(0001) face of ruthenium with 25% of its hcp hollows filled by oxygen in a 2×2 superstructure, N atom (bonded to 2 C and Hf; one of 2 alike) of intact adsorbed HfCp(NMe2)3, surface concentration Γ = 0.99 nm⁻²
functional: r²SCAN ΔSCF on r²SCAN+rVV10 geometries
remark: not checked against measurements
initial-state part of the N 1s shift (relative to N bonded to 2 C and Hf in gaseous HfCp(NMe2)3, a mean over 3 such atoms, after adding the adsorbate-free surface's work function): 1.55 eV